Compound & System & Functional & Remark & Result \\
\hline
bond scission step CF3C(O)CHC(CF3)O* → CF$_3$C(O)CC(CF$_3$)O* + H* on Ir(211) & hfac: hexafluoroacetylacetonate & harmonic transition-state theory on RPBE//rev-vdW-DF2 & - & log10 k$_f$(200 °C) in s⁻¹ 6.7; log10 k$_f$(300 °C) in s⁻¹ 7.8; log10 k$_f$(400 °C) in s⁻¹ 8.6; common logarithm of the rate constant of the back reaction in s⁻¹ per site, at 300 °C and unit coverages 3.5 \\
breakdown of CH$_3$NH$_2$ already adsorbed on molybdenum (111) into CH$_3$* and NH$_2$* & - & harmonic transition-state theory on RPBE//rev-vdW-DF2 & - & log10 k$_f$(200 °C) in s⁻¹ -4.6; log10 k$_f$(300 °C) in s⁻¹ -1.6; log10 k$_f$(400 °C) in s⁻¹ 0.6; common logarithm of the rate constant of the back reaction in s⁻¹ per site, at 300 °C and unit coverages -8.6; log10 of the probability of reaction per surface impingement from the gas at 300 °C -11.8 \\
CH$_3$N* + CH* formation from CH$_3$NCH* on the (210) plane of TiSi with a terminating Si layer (unit cell edges b < c < a) & - & harmonic transition-state theory on rev-vdW-DF2 & this method missed its lab check on barriers & log10 k$_f$(200 °C) in s⁻¹ 5.3; log10 k$_f$(300 °C) in s⁻¹ 6.7; log10 k$_f$(400 °C) in s⁻¹ 7.8; common logarithm of the rate constant of the back reaction in s⁻¹ per site, at 300 °C and unit coverages -1.6 \\
decomposition of the WF adsorbate to W and F adatoms on silicon-terminated tetragonal WSi$_2$(112) & - & harmonic transition-state theory on optB88-vdW//rev-vdW-DF2 & the same calculation in rev-vdW-DF2 missed its lab check on barriers & log10 k$_f$(200 °C) in s⁻¹ 1.3; log10 k$_f$(300 °C) in s⁻¹ 3.3; log10 k$_f$(400 °C) in s⁻¹ 4.6; common logarithm of the rate constant of the back reaction in s⁻¹ per site, at 300 °C and unit coverages 7.7 \\
CCOH* → CCO* + H* on Ru(10$\bar{1}$1) & - & harmonic transition-state theory on RPBE//rev-vdW-DF2 & - & log10 k$_f$(200 °C) in s⁻¹ 2.8; log10 k$_f$(300 °C) in s⁻¹ 4.6; log10 k$_f$(400 °C) in s⁻¹ 5.9; common logarithm of the rate constant of the back reaction in s⁻¹ per site, at 300 °C and unit coverages -3.4 \\
the reaction RhCp(CO)2* → Rh(cyclo[CCHCHCHCH])(CO)2* + H* on Rh(111) precovered with 10.2 O per nm² & 1.57 nm² cell & harmonic transition-state theory on optB88-vdW//rev-vdW-DF2 & the same calculation in rev-vdW-DF2 missed its lab check on clean surfaces' barriers; may be too fast, as any rise to the separated fragments isn't counted & log10 k$_f$(200 °C) in s⁻¹ -4.8; log10 k$_f$(300 °C) in s⁻¹ -1.7; log10 k$_f$(400 °C) in s⁻¹ 0.5; log10 of the reactive sticking coefficient at 300 °C, neglecting site blocking by the layer -1.0 \\
SiCl$_2$CH$_3$* → CH$_3$* + SiCl$_2$* on hex. MoSi$_2$(10$\bar{1}$1) (Si-term.) & - & harmonic transition-state theory on rev-vdW-DF2 & this method missed its lab check on barriers & log10 k$_f$(200 °C) in s⁻¹ 6.2; log10 k$_f$(300 °C) in s⁻¹ 7.2; log10 k$_f$(400 °C) in s⁻¹ 8.0; common logarithm of the rate constant of the back reaction in s⁻¹ per site, at 300 °C and unit coverages 3.5 \\
reaction Al(iPr-amd)Cl2* → Al(iPr-amd)Cl* + Cl* on Al/Ni-terminated NiAl(110) & iPr-amd: N,N'-diisopropylacetamidinate & harmonic transition-state theory on optB88-vdW//rev-vdW-DF2 & the same calculation in rev-vdW-DF2 missed its lab check on barriers & log10 k$_f$(200 °C) in s⁻¹ 11.8; log10 k$_f$(300 °C) in s⁻¹ 12.0; log10 k$_f$(400 °C) in s⁻¹ 12.2; common logarithm of the rate constant of the back reaction in s⁻¹ per site, at 300 °C and unit coverages 10.8; log10 of the probability of reaction per surface impingement from the gas at 300 °C 0.0 \\